DFT results

silver zinc indium sulfide AgZnInS3 (space group Cm, monoclinic) / rev-vdW-DF2 / formation energy from the elements -0.61 eV atom⁻¹
intermetallic YPt2Zn (space group P4/mmm, tetragonal) / N12 / formation energy from the elements -0.77 eV atom⁻¹
intermetallic Ta2Fe3Mn (space group R-3m, rhombohedral) / r2SCAN / formation energy from the elements -0.09 eV atom⁻¹
intermetallic CoCuGa2 (space group I-4m2, tetragonal) / RPA@r2SCAN (remark: doubtful: it includes the strain energy of another functional's geometry) / formation energy from the elements -0.12 eV atom⁻¹